Computed values

[DD-r2SCANH with spin-orbit coupling] Y3AlO6 (Cmc2_1): calculated electronic band gap = 7.35 eV